Calculated properties

[harmonic transition-state theory on optB88-vdW//rev-vdW-DF2] the reaction (CH3)2NNH2* → CH3N(CH2)NH2* + H* on Ir(111) precovered with 2.9 CH2CHCH2 per nm², 1.03 nm² cell (remark: the same calculation in rev-vdW-DF2 missed its lab check on clean surfaces' barriers; the layer rearranges into a higher form than its reference, and a lower one may exist; may be too fast, as any rise to the separated fragments isn't counted): 200 °C forward rate constant, log10(k/s⁻¹) = 7.4, 300 °C forward rate constant, log10(k/s⁻¹) = 8.5, 400 °C forward rate constant, log10(k/s⁻¹) = 9.2
[DFT (r2SCAN)] bixbyite In2O3, N-for-O substitution paired with a Si-for-In substitution (N(O)–Si(In)), charge +4, C1 symmetry, local vibrational mode: the 3rd highest of 6 found about its light atoms (remark: its lab check passed, but had no case like this; the defect has a further local mode, which wasn't calculated): change in harmonic wavenumber when the defect's silicon-28 atom is replaced by silicon-30 = -9.8 cm⁻¹, harmonic isotopic shift on replacing ¹⁶O with ¹⁸O at a site 1.64 Å from the defect's Si = -15.2 cm⁻¹
[RPBE//rev-vdW-DF2] CH3CHCHC* → CH2CHCHC* + H* step on a η2-CuAl(001) slab with Al/Cu termination, Miller indices referred to axes b < c < a: forward barrier Ea,fwd, referenced to the adsorbed reactant = 1.06 eV
[harmonic transition-state theory on r2SCAN+rVV10//rev-vdW-DF2] the reaction O3* → O2* + O* on Ru(10-15) precovered with 1.2 dmpd per nm², 1.69 nm² cell, dmpd: 2,4-dimethylpentadienyl (remark: the same calculation in rev-vdW-DF2 missed its lab check on clean surfaces' barriers; an adsorbed state may be short-lived; it may split as it lands; no saddle was found on the path): 200 °C forward rate constant, log10(k/s⁻¹) = 13.0, 300 °C forward rate constant, log10(k/s⁻¹) = 13.1, 400 °C forward rate constant, log10(k/s⁻¹) = 13.1, log₁₀(k_−1/s⁻¹), reverse step, per site with θ = 1 for each reacting adsorbate, T = 300 °C = -17.1
[RPBE] IrAl3 (P63/mmc, no. 194), complex of one Al atom on an Ir site and one Ir vacancy (remark: the same calculation in r2SCAN missed its lab check on diffusion in compounds; its lowest form is Al vacancy plus 2 × Al on Ir's site; a lower path may exist; may depend on the cell's size; may not be converged with the cell's size; the crystal distorts easily, so it may depend on the cell): migration barrier perpendicular to the c axis = 3.46 eV, Em (⊥ c) from the lowest metastable minimum on the path = 2.67 eV, energy of the saddle point for in-plane (basal) diffusion above the unreconstructed defect configuration = 2.99 eV, migration barrier along c = 3.46 eV, diffusion barrier along [001] with the lowest metastable state along the pathway as the energy zero = 2.67 eV, transition-state energy for migration along the c axis, referenced to the unreconstructed defect = 2.99 eV
[DFT (r2SCAN)] C (Fd-3m), Mg on C's site next to S on C's site, in its lowest form at each charge: V_rel (q = +1, EF = VBM) = 15.8 Å^3, charge-state +1 relaxation volume, Fermi level pinned to the conduction band edge = 16.6 Å^3, gradient of formation energy against tensile biaxial strain, (001) plane, charge +1, p-type limit (EF at VBM) = -795 meV/%, strain derivative of the defect formation energy for uniaxial stress along [110] (tensile strain positive), charge state +1, EF at the VBM, minimum over defect orientations = -532 meV/%, formation energy change per unit tensile strain under [110] uniaxial stress, highest value over orientations, q = +1, EF at the valence band maximum = -253 meV/%
[r2SCAN ΔSCF on r2SCAN+rVV10 geometries] silanol-terminated SiO2 (α-cristobalite, (101) face) with 4.9 single ≡Si–OH sites per nm², W atom (bonded to 5 Cl, and to O of the surface) of intact adsorbed WCl5, adsorbed at an areal density of 0.61/nm² (remark: its lab check passed, but had no case like this; its calibration, in a metal, may not carry over; about the mean of a spin-split line; less sure for a transition metal in a compound): W 4f7/2 core ionization energy (relative to the vacuum level of the surface with no adsorbate, calibrated using one experimental peak) = 41.03 eV
[rev-vdW-DF2] TiF3 surface species on C54-TiSi2(131) with Si and Ti in the outermost layer (axis lengths a < b < c) (remark: this method missed its lab check): ΔE_ads (negative for stable adsorption) = -3.93 eV, ΔEf (vs. Ti(s), HF(g), H2(g)) = -7.13 eV
[DFT (r2SCAN)] beta-Si3N4 (P63/m, no. 176), Hf-for-Si substitution paired with an O interstitial defect (Hf(Si)–O(i)), ground-state configuration in each charge state (remark: not checked against measurements): lowest of the three principal elastic dipole components, charge -2, Fermi level pinned to the VBM (positive = lattice dilation) = 13.3 eV, middle principal elastic dipole moment at charge -2, Fermi level at VBM (sign convention: positive expands the crystal) = 25.9 eV, elastic dipole tensor, max. principal value (q = -2, EF at VBM, > 0 for expansion) = 32.2 eV
[r2SCAN+rVV10//rev-vdW-DF2] H-abstraction step of adsorbed Mo((CH3)3CN)2(N(CH3)2)2 on Mo(110) at an Si areal density of 14.3 nm⁻², yielding Mo((CH3)3CN)2(CH3NCH2)(N(CH3)2)* and H*, surface cell area 1.75 nm² (remark: the same calculation in rev-vdW-DF2 missed its lab check on clean surfaces' barriers): Ea,app (from the gas-phase reactant) = -0.70 eV
[r2SCAN+rVV10] lone scandium adatom on suspended monolayer 1H-MoTe2 with one oxygen dopant replacing an Te atom of the upper face, transition state for permeation through the layer (remark: the highest hop lies on one face, not in the crossing): E_def(sheet) = 2.91 eV
[G0W0@ωB97X-D3(BJ)//ωB97X-D3(BJ)] gaseous Al(acac), name: (acetylacetonato)aluminium (remark: not checked against measurements): ionization energy of occupied level 20, counted from the highest, degenerate levels grouped = 32.1 eV
[RPBE//rev-vdW-DF2] reaction SiH3N(CH3)2* → N(CH3)2* + SiH3* on Ni-terminated δ-Ni2Si(100) (axes b < a < c) precovered with 13.4 Si per nm², surface cell area 1.05 nm² (remark: the surface itself rearranges; it binds differently on the clean surface): transition-state energy relative to that on the clean surface, both referenced to the gas phase = 0.74 eV
[DD-r2SCAN + one-dimensional multiphonon theory with HSE06 coupling] rutile TiO2 (P42/mnm), Ni on Ti's site, net spin 1 μB at charge -1 and 2 μB at charge -2 (remark: depends on the cell's size; such values missed their lab check badly, and real capture can be far faster): direct MPE electron capture cross section at room temperature (initial charge -1) = 1.2e-19 cm²
[transition-state theory on r2SCAN+rVV10] Si(100)-(2×1):H (one H per dimer atom), reaction Si-H* + BCl3 → Si-Cl* + BHCl2 (ligand's swap with surface hydrogen), 1.18 nm² supercell (remark: not checked against measurements): base-10 logarithm of the forward reaction rate constant (s⁻¹) from the adsorbed complex at 300 °C = 5.8, base-10 logarithm of the forward reaction rate constant (s⁻¹) from the adsorbed complex at 400 °C = 6.7
[ωB97M-V//r2SCAN+rVV10 with a CCSD(T) cluster correction] H-covered Ge(001)-2×1, reaction BCl3(g) + H* → BCl2* + HCl(g) (exchange with a surface group; the two bonds swap partners) at a surface Sn atom next to Ge, 2.56 nm² surface cell (remark: not checked against measurements): Ea from the adsorbed state = 1.63 eV, relative energy of the transition state (zero = separated reactants) = 1.27 eV, Eb,rev referenced to the adsorbed products = 1.01 eV, overall barrier height, largest energy difference between any state and a later, higher one, counting desorption = 1.63 eV
[r2SCAN+rVV10] hydroxyl-terminated α-Al2O3(0001) (15.3 μ-OH/nm²), band of the symmetric Si-C stretch of CH3 bonded to Si (one mode per cell) at the reacting site before the step O-SiMe3* + Al2Me6 → O-Al2Me5* + SiMe4 (earlier: SiMe3(NMe2) binds at O-H and loses NMe2 as HNMe2), cell area 1.4 nm² (remark: such values missed their lab check in r2SCAN+rVV10): harmonic vibrational wavenumber ν̃ = 639 cm⁻¹
[binary-encounter-Bethe (BEB) theory on G0W0 levels//ωB97X-D3(BJ)] gaseous BHFCl, name: chlorofluoroborane (remark: not checked against measurements): position of the maximum in the electron ionisation cross-section = 83 eV
[DFT (r2SCAN)] InGaZnO4 with an amorphous structure, Zn atom (bonded to 3 O; to 4 O without the defect; 1.72 Å from the defect) at an O vacancy holding one H (charge -1; as H on metal; the missing O was bonded to 1 In, 1 Ga and 1 Zn; nearest metals Zn at 1.7 Å, In at 1.9 Å, Ga at 2.3 Å, Ga at 2.6 Å and Ga at 3.1 Å) (remark: not checked against measurements; a learned potential made the glass; it may ionize in a larger cell; metals trap two of the electrons, and in HSE06 such forms are almost never as stable as charge +1; without the cell's charged background, about 0.2 eV higher per unit of positive charge; with the core hole its sign may differ): initial-state Zn 1s core-level binding energy shift relative to the Zn average in the defect-free film = 0.41 eV, initial-state contribution to the Zn 1s binding energy shift, referenced to the same atom with no defect present = 0.66 eV
[harmonic transition-state theory on r2SCAN+rVV10//rev-vdW-DF2] dissociation of adsorbed Si3H8 into SiH3SiH2SiH2* and H* on Si-terminated NiSi2(111) bearing 5.2 CH2CHCH2 per nm², surface cell area 1.15 nm² (remark: the same calculation in rev-vdW-DF2 missed its lab check on clean surfaces' barriers; the surface itself rearranges; the layer has a lower arrangement that the search missed; the search may have missed a lower arrangement of the layer; the barrier may be too low, as DFT didn't follow the whole path): 200 °C forward rate constant, log10(k/s⁻¹) = -7.5, 300 °C forward rate constant, log10(k/s⁻¹) = -4.1, 400 °C forward rate constant, log10(k/s⁻¹) = -1.7, log₁₀(k_−1/s⁻¹), reverse step, per site with θ = 1 for each reacting adsorbate, T = 300 °C = -6.1
[PBEsol on HSE06 geometries] 4H-SiC, Be-for-Si substitution paired with a P-for-C substitution (Be(Si)–P(C)), 4H polytype, charge 0, spin 1/2, on the hexagonal site of Si and the quasi-cubic site of C, about C1 symmetry, nucleus: C with 4 Si at 1.88 to 1.90 Å, 5.97 Å from the atom with the most spin: carbon-13 contact hyperfine coupling = 8.25 MHz, axial component b of the carbon-13 hyperfine tensor (A∥ = a + 2b) = 4.19 MHz, site spin magnetisation (Voronoi-cell integration) = 0.040 electrons
[r2SCAN-D4/SMD//B3LYP-D4] Ge–Si bond-breaking reaction in the etching of SiGe by aqueous OH⁻ with N(CH3)4⁺, modeled by the Ge(OH)3-SiH3 cluster, associative reaction path, 1 M etchant as a preformed complex, 3 added explicit waters (remark: this method missed its lab check): product-complex free energy at 25 °C, referenced to the free reactants = -31.2 kJ/mol
[DFT-PBEsol] P42/nmc tetragonal Hf0.5Zr0.5O2:(Y,F), Y on 12.5% of cation sites, F on 6.25% of anion sites, cell and ions relaxed to zero stress, single Hf14Zr14Y4O60F4 SQS cell (remark: not checked against measurements; the tetragonal cell is distorted, and is tetragonal only on average; the atoms moved further after the cell was relaxed, which leaves some stress): min(apc, bpc, cpc) = 5.097 Å, intermediate pseudocubic lattice parameter = 5.100 Å, longest pseudocubic lattice parameter = 5.209 Å
[HSE06 on r2SCAN geometries] In-Ga-O in the amorphous phase (In:Ga at. ratio 1:2), O atom (bonded to 3 Ga; 2.91 Å from the defect) at an O vacancy with two H 3.5 and 4.1 Å away (charge 0; as two H on metals; the missing O was bonded to 1 In and 2 Ga; the metals nearest to the vacant site are Ga at 2.0 Å, In at 2.0 Å, Ga at 2.3 Å, In at 3.0 Å and In at 3.5 Å) (remark: such values missed their lab check; a learned potential made the glass): nuclear quadrupole coupling constant C_Q of ¹⁷O = 6.15 MHz